Calculated properties

Formula; Space group; System; Method; Result
Ca3Rh8In; R3m; -; HSE06 hybrid DFT; density of states within about 0.4 eV of the Fermi energy 0.600 states/eV per atom
Co1 Mg1 Pd6; #123; nickel-on-palladium substitution (Ni_Pd) (next to 4 Mg and 8 Pd), 1-in-24 replacement; HSE06 hybrid DFT; "density of states within about 0.4 eV of the Fermi energy 0.497 states/eV per atom; spin polarisation of the electronic states near the Fermi level -38.41 %; total spin moment ms of the cell 15.75 Bohr magnetons; maximum local spin moment 2.564 Bohr magnetons"